Computed values

compound & symmetry & system & method & remark & result \\
\hline
AlInGa2O6 & Cm & - & MACE-MPA-0 (machine-learned potential) & doubtful: the cell and its end members may not have kept one structure & ΔH_mix relative to AlGaO3 (C2/m) and InGaO3 (C2/m) 74.76 meV atom⁻¹ \\
triclinic RbAuIBr2 & No. 2 & neutral native Rb interstitial (Rb_i), 30-atom supercell, referenced to the pure elements & revTPSS & doubtful: it includes the strain energy of another functional's geometry & E_form -2.0 eV \\